PBEsol on HSE06 geometries predicts that a native nitrogen interstitial paired with a scandium substitutional on aluminum in AlN (charge state +1, S = 1, approximately Cs symmetry) (remark: such values missed their lab check; not corrected for spin contamination; values under 150 MHz may be the supercell's) has an electron spin dipole-dipole part of the fine-structure parameter D of 16908 MHz and an unsigned ZFS E value (electron spin dipolar term only) of 76 MHz.

HSE06 on r2SCAN geometries predicts that crystalline ZnTe (F-43m) containing 6.25 Al_Zn impurities per hundred Zn sites (1.1×10²¹ cm⁻³) (ordered neutral dopants, r2SCAN+rVV10 lattice parameters of the pristine host, spin-orbit coupling neglected) (remark: not checked against measurements) has a shift of the valence band maximum on doping, referenced to the host atomic cores of -0.082 eV, a remaining spectral weight at the top of the valence band of 98 %, an aluminum character of the valence band edge of 0.3 %, a ΔE_C on doping (host-core aligned) of -0.132 eV, a CBM spectral weight of 96 % and an Al character at the bottom of the conduction band of 6.1 %.

harmonic transition-state theory on rev-vdW-DF2 gives MoOCl4(a) → MoOCl3(a) + Cl(a) on Si-terminated Mo3Si(110) predosed to a coverage of 17.7 Mo atoms/nm² (1.35 nm² of surface per periodic cell) (remark: this method missed its lab check on clean surfaces' barriers; may be too fast, as any rise to the separated fragments isn't counted) a log10 of the reactive sticking probability at 300 °C of 0.0.

PBEsol (partly with r2SCAN force constants) + T-matrix gives a carbon substitutional on gallium in β-Ga2O3 (tetrahedrally coordinated Ga site, q = +1, C displaced from the site after relaxation) (remark: not checked against measurements; the defect's scattering is probably a little low; a charged defect's resonance can depend on the cell's size) a lowest phonon scattering resonance frequency (sharp or broad) from phase-shift analysis of 3.4 THz.

DFT (PBEsol) gives Ni_4 on clean Si(100)-p(2×2) with buckled dimers (no chemical reaction with the support) (remark: the same calculation in r2SCAN+rVV10 missed its lab check; an atom lies within the surface; may include a change of the surface itself; the lowest form lies wholly beneath the top layer; rests on an intact structure that is metastable against reacting with the surface; the flat form may be barely stable, or a saddle; the flat form isn't level) a ΔE(upright or heaped − flat-lying) of 1.73 eV.

DFT (r2SCAN) gives an In atom (bonded to 6 O; 2.67 Å from the defect) at an O vacancy holding two H (charge +2; as one H on metal and a hydroxyl; the missing O was bonded to 3 In; nearest metals In at 2.0 Å, In at 2.3 Å, In at 2.7 Å, Zn at 2.8 Å and In at 3.5 Å) in a-In-Zn-O (cation ratio In:Zn = 5:1) (remark: not checked against measurements; a learned potential made the glass; without the cell's charged background, about 0.2 eV higher per unit of positive charge; with the core hole its sign may differ) an In 1s binding energy shift without final-state effects, relative to the In average in the defect-free film of 0.63 eV and an initial-state ΔBE(In 1s) vs. the same atom without the defect of 0.68 eV.

r2SCAN+rVV10 gives a top Mg atom (originally bonded to 5 O) carrying 2 OiPr (the surface has 2 H on its O atoms) on adsorbate-free MgO(100) (simulation cell with a 1.41 nm² cross-section parallel to the surface) (remark: a state may be metastable) a Bader charge of the Mg atom of 1.74 e, a Q_Bader(ligands, total) of -1.72 e, a displacement of the Mg atom toward the vacuum of 1.17 Å, a shortest bond distance from the Mg atom to the surface of 1.99 Å and a no. of Mg-surface bonds left of 2.

r2SCAN+rVV10//rev-vdW-DF2 predicts that the reaction HCOOH* + F* → HCOO* + HF* on Ir(211) precovered with 12.8 F per nm² (1.09 nm² cell) (remark: the same calculation in rev-vdW-DF2 missed its lab check on clean surfaces' barriers; the layer rearranges into a higher form than its reference, and a lower one may exist; it binds differently on the clean surface; the clean surface's value is doubtful) has a ΔE_a,app (covered − clean), with gas-phase reference states of 1.66 eV.